Relaxed structures from a DFT study of CO2 adsorbed on a free monolayer of MoS2, with one top S in 16 missing

They can include metastable forms and reference structures, such as a clean host or a free molecule. Learned potentials proposed many of the starting structures, and made any amorphous part.

A slab (CMo16O2S31), relaxed in r2SCAN+rVV10 with the first atom held:
50
Lattice="12.6927 0 0 -6.3464 10.9922 0 0 0 20" pbc="T T F"
S 1.587 0.916 5.052
S 6.33 9.177 4.999
S 4.748 0.936 5.104
S 7.913 0.936 5.104
S 11.073 0.916 5.053
S -0.016 3.68 5.077
S 3.168 3.676 5.093
S 6.331 3.677 5.104
S 9.493 3.676 5.093
S -1.604 6.431 5.078
S 1.573 6.431 5.079
S 4.767 6.425 5.053
S 7.894 6.424 5.053
S -3.195 9.2 5.053
S -0.016 9.19 5.093
S 3.164 9.2 5.053
Mo -0.017 1.819 6.607
Mo 3.153 1.839 6.646
Mo 9.509 1.839 6.647
Mo -1.607 4.595 6.635
Mo 1.575 4.595 6.635
Mo 4.751 4.608 6.647
Mo 7.91 4.608 6.647
Mo -3.217 7.361 6.608
Mo -0.016 7.351 6.635
Mo 3.185 7.362 6.609
Mo 6.331 7.402 6.569
Mo -4.825 10.065 6.567
Mo -1.614 10.095 6.647
Mo 1.583 10.095 6.647
Mo 4.793 10.066 6.568
Mo 6.33 1.85 6.664
S 1.523 0.862 8.161
S 4.733 0.927 8.212
S 7.928 0.927 8.212
S 11.137 0.861 8.163
S -0.016 3.659 8.173
S 3.153 3.684 8.199
S 6.33 3.695 8.212
S 9.508 3.684 8.2
S -1.622 6.441 8.174
S 1.591 6.441 8.174
S 4.785 6.508 8.164
S 7.877 6.508 8.164
S -3.275 9.172 8.162
S -0.015 9.173 8.2
S 3.245 9.175 8.164
O 6.419 9.229 10.267
C -5.4 9.748 10.831
O -4.529 10.265 11.396

A slab (CMo16O2S31), relaxed in r2SCAN+rVV10 with the first atom held:
50
Lattice="12.6927 0 0 -6.3464 10.9922 0 0 0 20" pbc="T T F"
S 1.587 0.916 5.052
S 6.331 9.178 5.004
S 4.749 0.936 5.101
S 7.914 0.936 5.104
S 11.075 0.916 5.054
S -0.013 3.68 5.076
S 3.169 3.677 5.091
S 6.332 3.677 5.105
S 9.495 3.676 5.09
S -1.603 6.433 5.076
S 1.575 6.432 5.078
S 4.768 6.425 5.055
S 7.895 6.425 5.054
S -3.196 9.201 5.053
S -0.014 9.19 5.091
S 3.166 9.201 5.055
Mo -0.015 1.819 6.608
Mo 3.153 1.839 6.644
Mo 9.511 1.841 6.646
Mo -1.605 4.596 6.631
Mo 1.577 4.595 6.634
Mo 4.751 4.608 6.647
Mo 7.913 4.608 6.646
Mo -3.215 7.362 6.608
Mo -0.015 7.352 6.634
Mo 3.186 7.362 6.61
Mo 6.332 7.401 6.572
Mo -4.822 10.067 6.571
Mo -1.614 10.095 6.644
Mo 1.584 10.094 6.647
Mo 4.793 10.067 6.572
Mo 6.33 1.849 6.663
S 1.526 0.863 8.163
S 4.731 0.926 8.209
S 7.93 0.928 8.21
S 11.138 0.864 8.164
S -0.015 3.66 8.172
S 3.154 3.683 8.199
S 6.332 3.695 8.211
S 9.513 3.687 8.197
S -1.62 6.441 8.172
S 1.59 6.441 8.174
S 4.784 6.506 8.165
S 7.881 6.505 8.165
S -3.272 9.174 8.163
S -0.016 9.174 8.199
S 3.244 9.174 8.165
O 6.141 1.718 11.238
C 7.144 2.301 11.244
O 8.148 2.885 11.255

A slab (CMo16O2S31), relaxed in r2SCAN+rVV10 with the first atom held:
50
Lattice="12.6927 0 0 -6.3464 10.9922 0 0 0 20" pbc="T T F"
S 1.587 0.916 5.052
S 6.332 9.178 5.003
S 4.748 0.936 5.099
S 7.915 0.937 5.1
S 11.075 0.916 5.053
S -0.015 3.679 5.075
S 3.168 3.676 5.088
S 6.332 3.678 5.099
S 9.494 3.676 5.091
S -1.604 6.432 5.073
S 1.575 6.431 5.073
S 4.769 6.426 5.051
S 7.894 6.425 5.053
S -3.196 9.201 5.052
S -0.014 9.191 5.088
S 3.166 9.201 5.051
Mo -0.015 1.819 6.607
Mo 3.153 1.839 6.643
Mo 9.51 1.839 6.645
Mo -1.605 4.597 6.632
Mo 1.576 4.596 6.631
Mo 4.752 4.608 6.642
Mo 7.91 4.607 6.645
Mo -3.213 7.362 6.606
Mo -0.014 7.352 6.629
Mo 3.186 7.362 6.606
Mo 6.331 7.402 6.57
Mo -4.822 10.066 6.57
Mo -1.613 10.095 6.643
Mo 1.584 10.095 6.643
Mo 4.793 10.066 6.57
Mo 6.331 1.85 6.658
S 1.526 0.863 8.162
S 4.734 0.928 8.207
S 7.927 0.928 8.208
S 11.138 0.862 8.162
S -0.015 3.661 8.172
S 3.154 3.685 8.195
S 6.328 3.692 8.206
S 9.509 3.684 8.197
S -1.616 6.444 8.169
S 1.59 6.442 8.17
S 4.783 6.505 8.162
S 7.88 6.506 8.163
S -3.272 9.174 8.162
S -0.015 9.173 8.195
S 3.243 9.173 8.162
O 7.685 4.572 11.203
C 8.712 5.112 11.203
O -2.953 5.651 11.209

A slab (CMo16O2S31), relaxed in r2SCAN+rVV10 with the first atom held:
50
Lattice="12.6927 0 0 -6.3464 10.9922 0 0 0 20" pbc="T T F"
S 1.587 0.916 5.052
S 6.331 9.179 5.004
S 4.75 0.936 5.101
S 7.914 0.936 5.103
S 11.075 0.917 5.054
S -0.015 3.68 5.077
S 3.168 3.677 5.09
S 6.332 3.678 5.103
S 9.495 3.677 5.092
S -1.603 6.432 5.078
S 1.574 6.432 5.078
S 4.768 6.426 5.052
S 7.895 6.426 5.053
S -3.195 9.201 5.053
S -0.014 9.19 5.092
S 3.166 9.202 5.054
Mo -0.015 1.819 6.608
Mo 3.153 1.839 6.643
Mo 9.509 1.84 6.647
Mo -1.606 4.596 6.634
Mo 1.576 4.596 6.633
Mo 4.751 4.609 6.644
Mo 7.913 4.61 6.645
Mo -3.215 7.362 6.608
Mo -0.015 7.352 6.634
Mo 3.186 7.362 6.608
Mo 6.331 7.401 6.57
Mo -4.822 10.067 6.571
Mo -1.613 10.095 6.646
Mo 1.584 10.096 6.647
Mo 4.793 10.067 6.572
Mo 6.331 1.849 6.662
S 1.526 0.864 8.162
S 4.732 0.927 8.21
S 7.928 0.929 8.212
S 11.137 0.864 8.164
S -0.014 3.66 8.173
S 3.154 3.683 8.196
S 6.332 3.696 8.207
S 9.509 3.686 8.199
S -1.62 6.442 8.174
S 1.591 6.442 8.174
S 4.783 6.506 8.163
S 7.879 6.507 8.164
S -3.273 9.174 8.164
S -0.015 9.174 8.199
S 3.243 9.174 8.164
O 5.421 2.461 11.312
C 5.012 3.547 11.281
O 4.602 4.633 11.257
